Q: What does PBEsol give for Y2MgPd2 (P4/mbm, tetragonal) (wavelength: 633, thickness: 10)?
A: The least plasma energy over polarisations is 3.45 eV, the ratio of the second-greatest to the greatest of the three principal plasma energies is 1, the reflectance at 633 nm is 57 %, the plasmonic quality −ε1/ε2 at 633 nm is 0.40, the lightness L* is 78 and the redness a* is 3.

Task: estimate the r2SCAN+rVV10, at 300 K with vibrations result for ZrGe (Fm-3m, cubic).
Answer: volume at 300 K with vibrations by r2SCAN 20.45 Å³ per atom

Task: estimate the r2SCAN+rVV10 result for YZn3 (Pnma, orthorhombic).
Answer: density 6.65 g/cm³, energy above competing phases -5 meV/atom, cohesive energy 2.76 eV/atom and states at Fermi level 0.42 per eV per atom

Q: What does phonons alone in PBEsol, at 300 K give for Sc5N4S (R-3m, rhombohedral)?
A: The mean free path of electrons at 300 K is 10.0 nm.

Task: estimate the r2SCAN+rVV10 result for Ag3NbTe4 (P-43m, cubic).
Answer: density 6.04 g/cm³, energy above competing phases 9 meV/atom and cohesive energy 3.54 eV/atom

Q: What does Boltzmann transport at a constant relaxation time (r2SCAN's bands fitted to HSE06's, with spin-orbit coupling) give for Tl2PbOsO6 (R-3)?
A: The peak power factor with electrons at 600 K for 10 fs is 43.3 μW/(cm K²), the peak power factor with electrons at 600 K for 10 fs along the best axis is 69.7 μW/(cm K²), the peak power factor with holes at 600 K for 10 fs is 43.7 μW/(cm K²), the peak power factor with holes at 600 K for 10 fs along the best axis is 51.0 μW/(cm K²), the Seebeck coefficient without doping at 600 K is 199 μV/K and the conductivity mass with 10²¹ electrons per cm³ at 600 K is 1.07 mₑ.

Q: What does PBEsol, Reuss's bound at 300 K give for NaCa3SbO6 (R-3c, rhombohedral)?
A: The Reuss bulk modulus at 300 K by PBEsol is 89 GPa.

Task: estimate the r2SCAN result for Li3Pd2Au (P-3m1).
Answer: density 8.30 g/cm³, energy above competing phases 76 meV/atom, cohesive energy 3.12 eV/atom and states at Fermi level 0.25 per eV per atom

Task: estimate the r2SCAN+rVV10 result for CsSn2Br5 (I4/mcm, tetragonal).
Answer: formation energy -1.18 eV/atom

Q: What does Boltzmann equation in PET-OMat, on a structure that the potential relaxed and DFT didn't give for SmMgCuAs2 (P63mc, hexagonal) (temperature: 300)?
A: The mean lattice thermal conductivity at 300 K by the Boltzmann equation in a learned potential is 4.67 W/(m K), the lattice thermal conductivity in its best direction at 300 K by the Boltzmann equation in a learned potential is 5.77 W/(m K), the lattice thermal conductivity in its worst direction at 300 K by the Boltzmann equation in a learned potential is 2.48 W/(m K), the ratio of the best direction's lattice thermal conductivity to the worst's at 300 K by the Boltzmann equation in a learned potential is 2.33, the mean lattice thermal conductivity with one isotope of each element at 300 K by the Boltzmann equation in a learned potential is 4.73 W/(m K) and the mean width of the phonons, as a share of their frequency, at 300 K by the Boltzmann equation in a learned potential is 1.5 %.

Task: estimate the r2SCAN result for KNaTa2O5F2 (Ima2, orthorhombic).
Answer: volume 13.6 Å³/atom

Q: What does DD-r2SCANH with spin-orbit coupling give for BiTeI (F-43m, cubic)?
A: The excess of the least direct gap over the band gap by DD-r2SCANH is 0.29 eV.